[r²SCAN] Zn2Mg4La (Cmmm): width of the hyperbolic region = 0.00 eV, average interband ε₂ between 800 and 2500 nm = 40
[r2SCAN+rVV10] Sr6Te3Se2S (C2/m): mean Bader charge on strontium atoms = 1.50 e, mean Bader charge on tellurium atoms = -1.46 e, mean Bader charge on selenium atoms = -1.52 e, mean Bader charge on sulfur atoms = -1.55 e